DFT results

With r2SCAN+rVV10, we obtain for Y,F-codoped polar orthorhombic ZrO2 (Pca2₁) with Y on 12.5% of cation sites and F on 6.25% of anion sites (zero stress, single Zr28Y4O60F4 SQS cell, homogeneous polarization switching with polar and spacer layers interchanged) (remark: this method missed its lab check; real films switch at far lower fields) an intrinsic coercive field from max. dE/dP along the path, forward switching of 10.2 MV/cm and an Ec,int from the path's maximum slope, backward direction of 5.2 MV/cm.
With r2SCAN+rVV10, we obtain for (111)-oriented polar orthorhombic Hf0.5Zr0.5O2 (space group Pca2_1) between short-circuited (0001)-oriented ruthenium electrodes (6 cation planes thick, ordered alloy, hcp Ru strained to fit the film, abrupt single-domain model, polarization counted from cubic fluorite, with Nb in place of all the outermost cations and 1/2 O added for each outermost cation at its top interface, polarized away from the top interface) (remark: not checked against measurements) a Pz(film center)/Pz(bulk) of 117 %.
With scalar-relativistic ωB97M-V, we obtain for an isolated pair of neutral Ne and Tc atoms (lowest electronic state found, spin-unrestricted) (remark: unlike r2SCAN's) an excess of α over β electrons at an interatomic distance of 0.2 Å of 1.
Calculations on amorphous In-Ga-Zn oxide (In:Ga:Zn = 4:2:3) (defect-free, quenched sample 5) with r2SCAN ΔSCF (remark: such values missed their lab check; a learned potential made the glass) yield a change in the mean O 1s − In 3d binding energy difference relative to crystalline In2O3 of 0.11 eV, a shift in the mean binding-energy separation (O 1s minus Ga 2p) with respect to crystalline β-Ga2O3 of -0.31 eV and a change in the mean O 1s − Zn 2p binding energy difference relative to crystalline ZnO of -0.39 eV.
Calculations on a Ga atom (neighbours O at 1.92, 1.93, 1.94, 1.96 and 2.01 Å; nearest metal Ga at 2.92 Å; 5.17 Å from the defect) at an O vacancy (charge +1; the missing O was bonded to 3 Ga; nearest metals Ga at 1.9 Å, Ga at 2.4 Å, Ga at 3.0 Å, Ga at 3.2 Å and Ga at 3.7 Å) in Ga2O3 (amorphous) with LAK on r2SCAN geometries (remark: a learned potential made the glass; this form is never the stable one in HSE06) yield a s contribution to the local spin moment in the PAW sphere of 0.004 electrons, a p-orbital spin population in the atom's PAW sphere of 0.003 electrons and a spin-up minus spin-down d occupation in the atom's PAW sphere of 0.001 electrons.
Calculations on hexagonal wurtzite Al0.67Sc0.33N with a cation-site Ca fraction of 8.33% and an anion-site O fraction of 8.33% (relaxed lattice parameters and positions (zero stress), one Al28Sc16Ca4N44O4 SQS, no configurational averaging) with HSE06 hybrid DFT yield a stiffened longitudinal acoustic velocity along c of 8.59 km s⁻¹.
With ωB97M-V/SMD//B3LYP-D4, we obtain for Si–O bond cleavage by aqueous F⁻ in SiF3-OGe(OH)3 (a cluster model of SiGe oxide) (3 additional explicit water molecules, 1 M etchant, associative mechanism) (remark: this method missed its lab check) a free energy of the pre-reaction complex with respect to the isolated reactants at 25 °C of 13.6 kJ/mol, a G(first intermediate, adduct) − G(separated reactants) at 25 °C of -41.8 kJ/mol, a ΔG(separated reactants → transition state 2) for forming the Si–O bond at 25 °C of -22.4 kJ/mol, a free energy of intermediate 2 (an adduct) with respect to the isolated reactants at 25 °C of -30.8 kJ/mol, a ΔG‡ of TS3 (step with 3 H transfers) with respect to the separated reactants at 25 °C of -1.4 kJ/mol and a relative Gibbs energy of intermediate 3 (adduct, 25 °C, separated reactants = 0) of -14.4 kJ/mol.
With r2SCAN meta-GGA, we obtain for a Ti interstitial defect (Ti_i) in Ge (most favourable atomic arrangement for each defect charge) a lowest of the three principal elastic dipole components, charge +2, Fermi level pinned to the VBM (positive = lattice dilation) of 7.5 eV, an elastic dipole tensor, middle principal component, q = +2, EF at VBM, positive if the defect expands the lattice of 7.5 eV and a largest elastic dipole eigenvalue at charge +2, Fermi energy at the valence-band maximum (positive if the lattice expands) of 8.1 eV.
Calculations on a C atom (bonded to 3 H and C; one of 3 alike) of intact adsorbed tBuNH2 on OH-terminated amorphous Al2O3 (7.2 OH nm⁻²) (surface coverage 0.90 nm⁻²) with HSE06 ΔSCF on r2SCAN+rVV10 geometries (remark: not checked against measurements; one small patch, and a learned potential made the glass; the surface is metastable, as it has a lower form) yield a core-level C 1s binding-energy shift (relative to C bonded to 3 H and C in gaseous tBuNH2) of 0.28 eV.
Calculations on a Ge-on-Al substitution (Ge_Al) in AlAs (most favourable atomic arrangement for each defect charge) with r2SCAN meta-GGA (remark: not checked against measurements) yield a (+1/0) CTL above the VBM of 1.56 eV, a pressure dependence of the (+1/0) level above EV, d(ET − EV)/dP of 31 meV/GPa and a d[EC − ε(+1/0)]/dP of -50 meV/GPa.
Calculations on a C atom (bonded to H, C and N) of intact adsorbed pyridine on bare, unpassivated (001) surface of the C54 polymorph of TiSi2 (surface coverage 0.64 nm⁻²) with PBEsol ΔSCF on r2SCAN+rVV10 geometries (remark: its lab check passed, but had no case like this; the thin slab distorts; the surface is metastable, as it has a lower form) yield a C 1s binding energy (referenced to the Fermi level, calibrated to one measured line) of 284.85 eV.
With HSE06 (partly with r2SCAN force constants) + T-matrix and Boltzmann transport, we obtain for a Mo interstitial defect (Mo_i) in GaAs (BTE-RTA at 300 K, neutral defect density of 1e20 cm^-3) (remark: the same calculation in r2SCAN missed its lab check; from a small supercell, whose images affect the defect strongly) a 50% accumulation frequency of the lattice thermal conductivity of 1.3 THz and a phonon mean free path ℓ at which the normalised accumulated κ is 50% of 320 nm.
With DFT (PBEsol), we obtain for interstitial Si diffusion in rutile GeO2 (path: the lowest for long-range travel along one line, charge +4) (remark: not checked against measurements) a lowest principal value of the elastic dipole difference, saddle point minus orientation-averaged ground state (positive = expansive) of -0.5 eV, an intermediate principal value of the saddle-point elastic dipole tensor relative to the orientation-averaged ground state (positive = expansive) of -0.5 eV and a max. principal value of the migration dipole tensor, transition state minus orientational average of the ground state (> 0 for expansion) of 1.6 eV.
Calculations on acetic acid adsorbed on hydroxylated monoclinic HfO2(-111), with 2.3 terminal OH, 2.3 bridging OH and 2.3 H2O per nm² (coverage 0.76 per nm², reacted: split into C2H3O2 (on Hf) and H (on O), 1 O-H bond opened) with ωB97M-V//r2SCAN+rVV10 (remark: not checked against measurements; other products may be lower) yield a ΔE_ads, reactive, from the gas phase (exothermic < 0) of -1.72 eV.
Calculations on substitutional B (B_Al) in the off-centre configuration in CuAl2 (I4/mcm) with RPBE (remark: not checked against measurements) yield a formation energy relative to the most stable B site in the extreme Cu-rich limit, where a native defect has zero formation energy of 0.59 eV, a formation energy relative to the most stable B site in the extreme Al-rich limit, where a native defect has zero formation energy of 1.00 eV and a ΔEf relative to the most stable B site (midpoint chemical potentials) of 0.78 eV.
Calculations on the etch step *TiCl + HCl(g) → *TiCl-Cl + H (on 1 O) (HCl splitting its H-Cl bond) on TiO2(110) (rutile, chlorinated, terminal Cl: 2.6 nm⁻², bridging Cl: 2.6 nm⁻²) (surface unit cell of 1.15 nm²) with r2SCAN+rVV10 (remark: includes the strain of a crowded layer; sensitive to the slab's thickness; the saddle covers only a later part of the step) yield a ZPE correction to the activation energy from the adsorbed state of 0.01 eV and a ZPE correction to ETS (referenced to separated reactants) of 0.04 eV.